Calculated properties

We ran r²SCAN+rVV10 on the band of the bend of OH bonded to Si (the higher in wavenumber of 2 such; one mode per cell) at the reacting site before the step Hf-O-H* + AlMe3 → Hf-O-AlMe2* + CH4 (earlier: HfCl4 binds at O-H and loses Cl as HCl, then H2O replaces the grafted group's Cl with OH, releasing HCl (three times)) on low-cristobalite SiO2(101) (single-silanol coverage: 4.9 nm⁻²) (cell area 1.6 nm²) (remark: such values missed their lab check in r2SCAN+rVV10) and found that its harmonic frequency is 1088 1/cm and its harmonic frequency with H replaced by D is 809 1/cm.